Simulation summary

amorphous indium gallium zinc oxide with an atomic ratio of In:Ga:Zn = 1:2:1, O atom (bonded to 1 In, 1 Ga and 1 Zn; 3.55 Å from the defect) at an O vacancy (charge +2; the missing O was bonded to 1 In, 1 Ga and 2 Zn; nearest metals Ga at 2.5 Å, In at 2.6 Å, Zn at 2.6 Å, Zn at 3.4 Å and Ga at 3.5 Å) by r²SCAN (remark: not checked against measurements; a learned potential made the glass; without the cell's charged background, about 0.2 eV higher per unit of positive charge; with the core hole its sign may differ) => initial-state O 1s binding energy relative to the average for oxygen in the defect-free film 0.53 eV, O 1s binding energy shift in the initial-state approximation, relative to the same atom without the defect 0.46 eV
amorphous indium gallium zinc oxide with an atomic ratio of In:Ga:Zn = 2:1:3, O atom (bonded to 2 In and 1 Ga; 2.80 Å from the defect) at an O vacancy holding two H (charge +2; as one H on metal and a hydroxyl; the missing O was bonded to 2 In and 2 Zn; nearest metals In at 2.1 Å, In at 2.2 Å, Zn at 2.6 Å, Zn at 3.1 Å and Zn at 3.2 Å) by r²SCAN (remark: not checked against measurements; a learned potential made the glass; without the cell's charged background, about 0.2 eV higher per unit of positive charge; with the core hole its sign may differ) => initial-state O 1s binding energy relative to the average for oxygen in the defect-free film -0.03 eV, O 1s binding energy shift in the initial-state approximation, relative to the same atom without the defect 0.17 eV
amorphous indium-gallium oxide (1:1 In:Ga), O atom (bonded to 1 In and 2 Ga; 2.13 Å from the defect) at interstitial H (charge -1; as a hydroxyl; nearest metals Ga at 2.6 Å, In at 2.7 Å, In at 2.9 Å, In at 2.9 Å and Ga at 2.9 Å) by r²SCAN (remark: not checked against measurements; a learned potential made the glass; metals trap two of the electrons, and in HSE06 such forms are almost never as stable as charge +1; without the cell's charged background, about 0.2 eV higher per unit of positive charge; with the core hole its sign may differ) => initial-state O 1s binding energy relative to the average for oxygen in the defect-free film 0.09 eV, O 1s binding energy shift in the initial-state approximation, relative to the same atom without the defect 0.04 eV
amorphous indium gallium zinc oxide with an atomic ratio of In:Ga:Zn = 2:3:1, O atom (of a hydroxyl; neighbours Ga at 1.93 Å (which has 4 O), Ga at 2.17 Å (5 O); H at 0.971 Å; 0.97 Å from the defect) at interstitial H (charge +1; as a hydroxyl; nearest metals Ga at 2.4 Å, Ga at 2.7 Å, Ga at 2.7 Å, Ga at 3.4 Å and In at 3.5 Å) by r²SCAN (remark: not checked against measurements; a learned potential made the glass; without the cell's charged background, about 0.2 eV higher per unit of positive charge; with the core hole its sign may differ) => initial-state O 1s binding energy relative to the average for oxygen in the defect-free film 1.43 eV, O 1s binding energy shift in the initial-state approximation, relative to the same atom without the defect 1.44 eV
amorphous indium-zinc oxide (1:5 In:Zn), O atom (bonded to 1 In and 3 Zn; 3.04 Å from the defect) at an O vacancy with one H 2.7 Å away (charge -1; as H on metal; the missing O was bonded to 4 Zn; the metals nearest to the vacant site are Zn at 1.6 Å, Zn at 1.7 Å, Zn at 1.7 Å, Zn at 2.8 Å and Zn at 3.1 Å) by r²SCAN (remark: not checked against measurements; a learned potential made the glass; metals trap two of the electrons, and in HSE06 such forms are almost never as stable as charge +1; without the cell's charged background, about 0.2 eV higher per unit of positive charge; with the core hole its sign may differ) => initial-state O 1s binding energy relative to the average for oxygen in the defect-free film -0.05 eV, O 1s binding energy shift in the initial-state approximation, relative to the same atom without the defect -0.21 eV
amorphous gallium-zinc oxide (2:1 Ga:Zn), O atom (bonded to 1 Ga and 2 Zn; 3.69 Å from the defect) at an O vacancy (charge +2; the missing O was bonded to 3 Ga; nearest metals Ga at 2.7 Å, Ga at 2.7 Å, Ga at 3.3 Å, Zn at 3.3 Å and Ga at 3.3 Å) by r²SCAN (remark: not checked against measurements; a learned potential made the glass; without the cell's charged background, about 0.2 eV higher per unit of positive charge; with the core hole its sign may differ) => initial-state O 1s binding energy relative to the average for oxygen in the defect-free film -0.61 eV, O 1s binding energy shift in the initial-state approximation, relative to the same atom without the defect -0.13 eV
amorphous In-Ga-Zn oxide (In:Ga:Zn = 1:4:1), O atom (bonded to 2 Ga and 2 Zn; 2.55 Å from the defect) at an O vacancy with one H 2.5 Å away (charge +1; as H on metal; the missing O was bonded to 3 Ga; the metals nearest to the vacant site are Ga at 1.8 Å, Ga at 2.2 Å, Ga at 2.3 Å, Zn at 2.8 Å and Ga at 3.1 Å) by r²SCAN (remark: not checked against measurements; a learned potential made the glass; without the cell's charged background, about 0.2 eV higher per unit of positive charge; with the core hole its sign may differ) => initial-state O 1s binding energy relative to the average for oxygen in the defect-free film 0.18 eV, O 1s binding energy shift in the initial-state approximation, relative to the same atom without the defect -0.87 eV
amorphous indium-zinc oxide (5:1 In:Zn), O atom (bonded to 4 In; 3.20 Å from the defect) at interstitial H (charge -1; as H on metal; nearest metals In at 1.8 Å, In at 1.9 Å, Zn at 2.2 Å, Zn at 3.5 Å and In at 3.5 Å) by r²SCAN (remark: not checked against measurements; a learned potential made the glass; usually not the lowest form at this charge; without the cell's charged background, about 0.2 eV higher per unit of positive charge; with the core hole its sign may differ) => initial-state O 1s binding energy relative to the average for oxygen in the defect-free film -0.07 eV, O 1s binding energy shift in the initial-state approximation, relative to the same atom without the defect -0.16 eV
am-In2O3, O atom (bonded to 3 In; to 4 In without the defect; 3.34 Å from the defect) at an O vacancy with one H 2.6 Å away (charge -1; as H on metal; the missing O was bonded to 4 In; the metals nearest to the vacant site are In at 1.8 Å, In at 2.1 Å, In at 2.3 Å, In at 3.0 Å and In at 3.9 Å) by r²SCAN (remark: not checked against measurements; a learned potential made the glass; it may ionize in a larger cell; metals trap two of the electrons, and in HSE06 such forms are almost never as stable as charge +1; without the cell's charged background, about 0.2 eV higher per unit of positive charge; with the core hole its sign may differ) => initial-state O 1s binding energy relative to the average for oxygen in the defect-free film -0.54 eV, O 1s binding energy shift in the initial-state approximation, relative to the same atom without the defect -0.29 eV
amorphous gallium-zinc oxide (1:2 Ga:Zn), O atom (bonded to 1 Ga and 3 Zn; 3.51 Å from the defect) at interstitial H (charge +1; as a hydroxyl; nearest metals Ga at 2.4 Å, Zn at 2.4 Å, Zn at 2.5 Å, Zn at 2.9 Å and Zn at 3.0 Å) by r²SCAN (remark: not checked against measurements; a learned potential made the glass; includes a lasting rearrangement of the glass; without the cell's charged background, about 0.2 eV higher per unit of positive charge; with the core hole its sign may differ) => initial-state O 1s binding energy relative to the average for oxygen in the defect-free film 0.37 eV, O 1s binding energy shift in the initial-state approximation, relative to the same atom without the defect 0.07 eV
amorphous indium gallium zinc oxide with an atomic ratio of In:Ga:Zn = 4:2:3, O atom (bonded to 2 In and 1 Zn; to 3 In and 1 Zn without the defect; 3.00 Å from the defect) at an O vacancy with one H 2.8 Å away (charge -1; as H on metal; the missing O was bonded to 3 In; the metals nearest to the vacant site are In at 1.9 Å, In at 2.0 Å, In at 2.5 Å, In at 3.1 Å and In at 3.2 Å) by r²SCAN (remark: not checked against measurements; a learned potential made the glass; metals trap two of the electrons, and in HSE06 such forms are almost never as stable as charge +1; without the cell's charged background, about 0.2 eV higher per unit of positive charge; with the core hole its sign may differ) => initial-state O 1s binding energy relative to the average for oxygen in the defect-free film -0.08 eV, O 1s binding energy shift in the initial-state approximation, relative to the same atom without the defect 0.13 eV
amorphous InGaZnO4 (cooled at 3 K/ps), O atom (neighbours Ga at 1.87 Å (which has 3 O), Ga at 1.89 Å (4 O), Zn at 2.05 Å (4 O); 2.21 Å from the defect) at an O vacancy holding one H (charge -1; as H on metal; the missing O was bonded to 1 In, 1 Ga and 1 Zn; nearest metals Zn at 1.7 Å, In at 2.0 Å, Ga at 2.6 Å, Ga at 3.4 Å and Ga at 3.6 Å) by r²SCAN (remark: not checked against measurements; a learned potential made the glass; metals trap two of the electrons, and in HSE06 such forms are almost never as stable as charge +1; without the cell's charged background, about 0.2 eV higher per unit of positive charge; with the core hole its sign may differ) => initial-state O 1s binding energy relative to the average for oxygen in the defect-free film -0.15 eV, O 1s binding energy shift in the initial-state approximation, relative to the same atom without the defect -0.62 eV
amorphous gallium-zinc oxide (1:5 Ga:Zn), O atom (bonded to 4 Zn; 3.07 Å from the defect) at an O vacancy holding two H (charge 0; as two H on metals; the missing O was bonded to 4 Zn; nearest metals Zn at 1.6 Å, Zn at 2.1 Å, Zn at 2.1 Å, Zn at 2.7 Å and Zn at 3.5 Å) by r²SCAN (remark: not checked against measurements; a learned potential made the glass; includes a lasting rearrangement of the glass; with the core hole its sign may differ) => initial-state O 1s binding energy relative to the average for oxygen in the defect-free film 0.23 eV, O 1s binding energy shift in the initial-state approximation, relative to the same atom without the defect 0.31 eV
amorphous gallium-zinc oxide (1:1 Ga:Zn), O atom (bonded to 2 Ga and 1 Zn; 3.42 Å from the defect) at interstitial H (charge -1; as H on metal; nearest metals Ga at 1.5 Å, Zn at 2.8 Å, Zn at 2.9 Å, Ga at 3.1 Å and Ga at 3.2 Å) by r²SCAN (remark: not checked against measurements; a learned potential made the glass; usually not the lowest form at this charge; without the cell's charged background, about 0.2 eV higher per unit of positive charge; with the core hole its sign may differ) => initial-state O 1s binding energy relative to the average for oxygen in the defect-free film -0.03 eV, O 1s binding energy shift in the initial-state approximation, relative to the same atom without the defect 0.00 eV
amorphous Ga-Zn oxide (Ga:Zn = 5:1), O atom (bonded to 2 Ga and 1 Zn; 3.59 Å from the defect) at interstitial H (charge +1; as a hydroxyl; nearest metals Ga at 2.5 Å, Ga at 2.6 Å, Ga at 2.6 Å, Ga at 2.7 Å and Ga at 3.3 Å) by r²SCAN (remark: not checked against measurements; a learned potential made the glass; includes a lasting rearrangement of the glass; without the cell's charged background, about 0.2 eV higher per unit of positive charge; with the core hole its sign may differ) => initial-state O 1s binding energy relative to the average for oxygen in the defect-free film -0.46 eV, O 1s binding energy shift in the initial-state approximation, relative to the same atom without the defect 0.22 eV
amorphous indium gallium zinc oxide with an atomic ratio of In:Ga:Zn = 3:2:1, O atom (bonded to 3 In and 1 Ga; 2.31 Å from the defect) at interstitial H (charge +1; as a hydroxyl; nearest metals Ga at 2.4 Å, In at 2.5 Å, In at 2.8 Å, In at 2.9 Å and In at 3.0 Å) by r²SCAN (remark: not checked against measurements; a learned potential made the glass; without the cell's charged background, about 0.2 eV higher per unit of positive charge; with the core hole its sign may differ) => initial-state O 1s binding energy relative to the average for oxygen in the defect-free film 0.50 eV, O 1s binding energy shift in the initial-state approximation, relative to the same atom without the defect 0.14 eV